## ordered Ta0.5Nb0.5As0.5P0.5 (Pmm2, No. 25), biaxial ε_∥ = -1.5%, (001) plane
revTPSS results
remark: doubtful
density of states within about 0.2 eV of the Fermi level: 0.127 states/eV per atom

## γ-CuTi-type ZrAg
PBEsol results
density of states within about 0.2 eV of the Fermi level: 0.562 states/eV per atom
mean Fermi velocity: 4.778 10⁵ m/s